First-principles data

- CuNi7Pt2 (P-1): r²SCAN magnitude of m_s(Pt) with SOC 0.27 Bohr magnetons, total spin magnetic moment with spin-orbit coupling 5.74 μB per formula unit
- CaIrO6Pt (P-31c): r²SCAN magnitude of m_s(Ir) with SOC 0.92 Bohr magnetons, magnitude of m_s(O) with SOC 0.18 Bohr magnetons
- Br6CuNpTl (P-31c): r²SCAN+U+rVV10 magnitude of m_s(Np) with SOC 2.84 Bohr magnetons, total spin magnetic moment with spin-orbit coupling 2.88 μB per formula unit
- 2H-NbTe2: r²SCAN+rVV10 magnitude of m_s(Nb) with SOC 0.52 Bohr magnetons
- Ce3Sn (Pm-3m): r²SCAN magnitude of m_s(Ce) with SOC 1.35 Bohr magnetons, total spin magnetic moment with spin-orbit coupling 4.93 μB per formula unit
- Br8Na2PuSr (P2/m): r²SCAN+U magnitude of m_s(Pu) with SOC 3.85 Bohr magnetons, total spin magnetic moment with spin-orbit coupling 3.88 μB per formula unit
- Hf2NbRh (P4/mmm): r²SCAN magnitude of m_s(Nb) with SOC 0.19 Bohr magnetons
- Na2LaPaSe4 (P2/m): r²SCAN+rVV10 magnitude of m_s(Pa) with SOC 1.25 Bohr magnetons